First-principles data

crystal & case & theory & remark & result \\
\hline
gaseous SbO2 & name: antimony dioxide & ωB97M-V//ωB97X-D3(BJ) & - & anion relaxation energy (E_relaxed − E_neutral geometry) -0.28 eV \\
electron-impact dissociative attachment of NbF5 gas forming NbF4 and F⁻ & - & B2GP-PLYP-D3(BJ)//ωB97X-D3(BJ) & not checked against measurements & E_th (thermochemical, 0 K) 1.95 eV \\
short-circuited NiSi2(001)/HfO2(001)/NiSi2(001) capacitor with a ferroelectric Pca2_1 film and Si-terminated electrodes & 8 cation planes thick, fluorite-type NiSi2 strained to fit the film, abrupt single-domain model, polarization counted from cubic fluorite & RPBE on r2SCAN+rVV10 geometries & the same calculation in r2SCAN+rVV10 missed its lab check; the electrode is strained by up to 6.7%; an electrode reconstructed; includes any change in the interface's bonding & ΔΦ_B for electrons (P away from electrode − P toward electrode) 0.21 eV \\
surface-hydroxylated (0001) α-Al2O3 (areal density of bridging OH = 15.3 nm⁻²) & C atom (in CH3O3S, which has no bond to the surface; bonded to 3 H and S) of reacted MeSO3H (split into CH3O3S (with no bond to the surface) and H (on O)), coverage 0.73 per nm² & HSE06 ΔSCF on r2SCAN+rVV10 geometries & its lab check passed, but had no case like this; other products may be lower & C 1s BE (vs. E_vac of the adsorbate-free surface, one-point calibration to experiment) 290.11 eV \\
BHCl2 on Rh(111) & - & detailed balance with unit sticking on optB88-vdW//rev-vdW-DF2 & the same calculation in rev-vdW-DF2 missed its lab check on binding energies & log10 of the desorption rate constant in s⁻¹ at 200 °C -0.2; log10 of the desorption rate constant in s⁻¹ at 300 °C 2.7; log10 of the desorption rate constant in s⁻¹ at 400 °C 4.7 \\
low-density a-InGaZnO4 (ρ = 5.53 g/cm³) & O atom (bonded to 3 In and 1 Zn; 3.53 Å from the defect) at an O vacancy holding two H (charge 0; as two H on metals; the missing O was bonded to 4 In; nearest metals In at 2.1 Å, In at 2.3 Å, In at 2.3 Å, In at 2.5 Å and Zn at 3.5 Å) & r²SCAN & such values missed their lab check; a learned potential made the glass; the structure isn't a minimum in HSE06 & ¹⁷O QCC (C_Q) 2.56 MHz; EFG asymmetry parameter η 0.13 \\
amorphous Si3N4 surface with 4.3 NH2 nm⁻² and 4.3 NH nm⁻² & reaction N-H* + ZrCp(NMe2)3 → N-Zr(NMe2)3* + CpH (ZrCp(NMe2)3 = (cyclopentadienyl)tris(dimethylamido)zirconium), 1.16 nm² cell, gas at 10 Pa & transition-state theory on rev-vdW-DF2//r2SCAN+rVV10 & this method missed its lab check on sticking probabilities; includes a surface proton's move; its edge-sharing tetrahedra may be unusually reactive; one patch of a glass that a learned potential made; the slab has a lower form; with estimated vibrations & log10 of the site-normalised net rate (s⁻¹) at 150 °C, parallel reactions not considered -9.9; log10 of the site-normalised net rate (s⁻¹) at 250 °C, parallel reactions not considered -8.8; log10 of the site-normalised net rate (s⁻¹) at 350 °C, parallel reactions not considered -8.1; log10 of the site-normalised net rate (s⁻¹) at 450 °C, parallel reactions not considered -7.5 \\
gaseous Nb(NtBu) & name: (tert-butylimido)niobium & CCSD(T)//ωB97X-D3(BJ) & not checked against measurements & IP_vert 6.46 eV; adiabatic ionisation energy 6.47 eV \\